Simulation summary

formula; symmetry; case; functional; remark; result
Nb4Co5Ni3; Pm; -; r2SCAN; -; cell volume per atom 12 Å³/atom
rhombohedral Li4PbP2; R-3m, no. 166; -; r2SCAN; -; density of states N(E) averaged over approximately E_F ± 0.2 eV 0.306 states/eV per atom
rhombohedral Hg4STe3; R3m, no. 160; -; Stillinger-Weber (force field); without LO-TO splitting; maximum zone-center phonon frequency (no LO-TO splitting) 315 cm^-1
YSc2AlN4; Pmmm; -; PBEsol; -; enthalpy of formation -1.7 eV/atom
GeTe3; P4/mmm; -; r2SCAN; -; cell volume per atom 30 Å³/atom
triclinic Li7Sn; P-1, no. 2; -; r2SCAN; -; "ρ 1.831 g/cm3; mean nearest-neighbour distance 2.824 Å; unit-cell parameter a 5.030 Å; b 5.121 Å; c-axis length 6.129 Å; average distance from the Sn site to its 12 nearest neighbors 2.943 Å"
tetragonal Hf2Ti2BiSb; I4mm, no. 107; -; LDA; -; cell volume per atom 20 Å³/atom
orthorhombic Ti3MoIn2; Cmmm, no. 65; -; LDA; -; density of states N(E) averaged over approximately E_F ± 0.2 eV 0.494 states/eV per atom
monoclinic Na2CN2; C2/m, no. 12; -; MGGAC; -; average electron effective mass 0.66 m_e
monoclinic C4H6N6O3; C2/c, no. 15; under 1 GPa; r²SCAN+D3(BJ); doubtful; hole effective mass (harmonic mean over directions) 4.112 m_e
trigonal Al4B2As5Sb; P3m1, no. 156; -; LDA; -; cell volume per atom 20 Å³/atom
tetragonal InGaSe2; P4/mmm, no. 123; -; optPBE-vdW; -; cell volume per atom 24 Å³/atom
InGa3P2Sb2; Cmm2; +1.5% uniaxial strain along [100]; r²SCAN+rVV10; -; theoretical direct band gap 0.221 eV
TiNiCu2; P21/m; +1% biaxial strain in the (001) plane; r2SCAN; -; "first-shell Ni bond distance (max.) 2.863 Å; strain perpendicular to the (001) plane -0.802 %"
monoclinic Ta4NbV3Fe4; P2/m, no. 10; -; PET-OMat-S (machine-learned potential); -; cell volume per atom 14 Å³/atom
orthorhombic TiSe5; Cmcm, no. 63; under 1 GPa; r²SCAN+D3(BJ); -; "first-shell Se bond distance (max.) 2.915 Å; ΔV/V -3.114 %"
tetragonal Ag4CuAuTa2Te8; I-4m2, no. 119; -; PET-OMat-S (machine-learned potential); -; K_0 21 GPa
rhombohedral InGa6Sb5As2; R3m, no. 160; biaxial ε_∥ = +3%, (0001) plane; PBEsol; -; theoretical E_gap 0.0 eV
Mn4Ni5; I4/mmm; -; MEAM (force field); not the ground state; lowest Γ-point phonon frequency excluding acoustic modes (imaginary reported as negative) 158.3 cm^-1
monoclinic TiMo4Al; C2/m, no. 12; uniaxial [001] strain of +1.5%, laterally clamped; r2SCAN; -; "density of states N(E) averaged over approximately E_F ± 0.2 eV 0.775 states/eV per atom; total energy per atom referenced to zero strain 3.207 meV per atom; applied uniaxial stress (σ > 0 for tension) 4.760 GPa"
MgTe; Fm-3m; -0.5% uniaxial strain along [001]; M11; -; "onset energy of strong light absorption (abs. coeff. 10/μm) 8.121 eV; reflectance at 589 nm 12.90 %; real part of the complex refractive index at 589 nm 2.121; imaginary refractive index (589 nm) 0.000; real part of the complex refractive index at 193 nm 2.546; imaginary refractive index (193 nm) 0.000"
Ta2IrAl5; C2/m; +3.6% uniaxial strain along [010], other dimensions held; PBEsol; -; "density of states N(E) averaged over approximately E_F ± 0.2 eV 0.560 states/eV per atom; total energy per atom referenced to zero strain 15.93 meV per atom; applied uniaxial stress (σ > 0 for tension) 8.587 GPa"
orthorhombic Ti3MoCo2Si2Ge; Imm2, no. 44; -; HSE12; doubtful: it includes the strain energy of another functional's geometry; relative energy E_rel (reference: Pm ordering) 2.217 meV per atom
hexagonal NaSnAs; P6_3mc, no. 186; -; HSE06; doubtful: it includes the strain energy of another functional's geometry; enthalpy of formation -0.4 eV/atom
orthorhombic BaAuSn; Pmmm, no. 47; -; SG4; -; "density of states N(E) averaged over approximately E_F ± 0.2 eV 0.657 states/eV per atom; relative energy E_rel (reference: P-6m2 structure) 49.06 meV per atom"
tetragonal Ti10Mn8FeMo; I4/mmm, no. 139; -; PBEsol; -; K_0 198 GPa
trigonal ZrMnTe4; P-3m1, no. 164; -; HSE06; -; magnetic moment 0.5 μB per atom
WMo; Fd-3m; -; PBEsol; -; K_0 302 GPa
monoclinic ScAg3As2O8; C2/m, no. 12; -; r2SCAN; doubtful; hole effective mass (harmonic mean over directions) 3.546 m_e
monoclinic SbS2; C2/m, no. 12; -; HSE06+D3; -; "ρ 4.246 g/cm3; mean nearest-neighbour distance 2.313 Å; unit-cell parameter a 15.18 Å; b 3.893 Å; c-axis length 11.81 Å; angle β between the conventional lattice vectors a and c 123.6 deg"
cubic SrB6; Pm-3m, no. 221; lattice fixed to that of CaB6; PET-OMat-S (machine-learned potential); -; "Hill shear modulus 122.8 GPa; polycrystalline Young's modulus (Hill) 292.5 GPa; elastic modulus C11 451.7 GPa; elastic modulus C12 10.73 GPa; elastic modulus C44 81.22 GPa; Poisson's ratio (Hill) 0.191"
Mg4PdPt2; R-3m; -; PBEsol; -; lowest Γ-point phonon frequency excluding acoustic modes (imaginary reported as negative) 67.33 cm^-1